Simulation summary

Al₃Pd₂ (P3̄m1), free-standing [0001] NW (diameter 0.44 nm), longitudinal transport at 300 K, one 5-atom Al₃Pd₂ unit per period / PBEsol + non-self-consistent spin-orbit coupling on rescaled r2SCAN geometries (remark: not checked against measurements; very sensitive to the Fermi level) / ballistic conductance at -0.2 eV relative to the Fermi level 1.73 G₀ / ballistic conductance at -0.1 eV relative to the Fermi level 1.06 G₀ / ballistic conductance at +0.1 eV relative to the Fermi level 1.90 G₀ / ballistic conductance at +0.2 eV relative to the Fermi level 1.85 G₀